## Cd₃B₂Ge₃C₂ [P6̄m2, No. 187], at 3 GPa
DFT (LDA) results
DOS within ~0.2 eV of E_F: 0.319 states/eV per atom